Crystal	Space group	System	Method	Density of states within about 0.4 eV of the Fermi level [states/eV per atom]
Ni4AuAl3	P4/mmm, no. 123	Zn atom occupying an Al lattice site (site 1 of 3), site fraction 1/12	DFT-LDA	0.469